Computed values

PBEsol+DMFT predicts that Fe6CrMo2Mn3 [Immm] has a largest lasting moment of a d shell in the paramagnet of 2.979 μB and a largest instantaneous moment of a d shell of 3.283 μB.
PBEsol+DMFT gives the (10-11) surface of Co4Pd [R-3m] (4.4 Å film) a largest lasting moment of a d shell in the paramagnet of 1.632 μB, a largest instantaneous moment of a d shell of 1.888 μB and a mass enhancement of the quasiparticles of 4.134.
PBEsol+DMFT gives the (10-10) surface of beta-dichromium nitride [P-31m] (4.1 Å film) a largest lasting moment of a d shell in the paramagnet of 0.742 μB, a largest instantaneous moment of a d shell of 2.176 μB and a mass enhancement of the quasiparticles of 1.832.
PBEsol+DMFT gives neutral interstitial Cu (Cu_i) in Cu2O8Sr5 [I4/mmm] (45-atom cell) a largest lasting moment of a d shell in the paramagnet of 0.411 μB and a largest instantaneous moment of a d shell of 0.899 μB.